Compound, Space group, Functional, EFG V_zz (Ni) [×10²¹ V/m²], η of the EFG at Ni, Absolute value of eQV_zz/h at the nickel nucleus [MHz], Highest nuclear quadrupole resonance frequency of nickel [MHz], EFG V_zz (Ge) [×10²¹ V/m²], η of the EFG at Ge
Fe6 Ge1 Ni1, "C2/m, no. 12", DFT-r2SCAN, 1.73, 0.17, 6.76, 3.39, 1.24, 0.10